tetragonal ordered NiIn0.2Al0.8 (P4/mmm, #123) was studied in r2SCAN, where its average interband dielectric loss factor ε″ over the 800–2500 nm band equals 7.7.
Within r2SCAN, orthorhombic Zr6O2N (Pnnm, #58) is found to have an average interband dielectric loss factor ε″ over the 800–2500 nm band of 24.
tetragonal Pd6ZnAl (P4/mmm, #123) was studied in r2SCAN, where its average interband dielectric loss factor ε″ over the 800–2500 nm band equals 33.
Within r2SCAN, YAgSb2 (P4/nmm) is found to have an average interband dielectric loss factor ε″ over the 800–2500 nm band of 17.
Within r2SCAN, La5Ga2Sn5 (C2/m) is found to have an average interband dielectric loss factor ε″ over the 800–2500 nm band of 30.
Within r2SCAN, Hf2ZrPdCu2Al3 (Amm2) is found to have an average interband dielectric loss factor ε″ over the 800–2500 nm band of 35.
orthorhombic SrCaZnSi3 (Fmmm, #69) was studied in r2SCAN, where its average interband dielectric loss factor ε″ over the 800–2500 nm band equals 14.
monoclinic Ba2InGe2 (C2/m, #12) was studied in r2SCAN, where its average interband dielectric loss factor ε″ over the 800–2500 nm band equals 14.
Within r2SCAN, tetragonal YNbRu2 (P4/mmm, #123) is found to have an average interband dielectric loss factor ε″ over the 800–2500 nm band of 33.
hexagonal ordered Hf0.5Zr0.5Pt3 (P63/mmc, #194) was studied in r2SCAN, where its average interband dielectric loss factor ε″ over the 800–2500 nm band equals 22.
Within r2SCAN, orthorhombic BaYCuSi3 (Fmmm, #69) is found to have an average interband dielectric loss factor ε″ over the 800–2500 nm band of 14.
TiV3Al2C2 (P3m1) was studied in r2SCAN, where its average interband dielectric loss factor ε″ over the 800–2500 nm band equals 28.